Computed values

At the r2SCAN meta-GGA level, NaZn2Ge2 (space group I4/mmm) (+2% uniaxial deformation along [001]) (remark: without LO-TO splitting) shows a top zone-centre optical mode of 241 cm⁻¹.
According to DFT-LDA, GeSc2Se2Te2 (space group R3m) ((0001) biaxial strain, ε_∥ = +3%, ε_⊥ = 0) has a computed band gap of 0.00 eV.
At the LAK level, Co3Pt2Mn (space group P4/mmm) shows a magnetic moment per atom of 1.63 μB/atom.
According to GGA-PBEsol, Fe2CoPt3Ni2 (space group Pmm2) ((001) biaxial strain, ε_∥ = +1.5%, ε_⊥ = 0) (remark: doubtful) has a magnetic moment per atom of 1.28 μB/atom.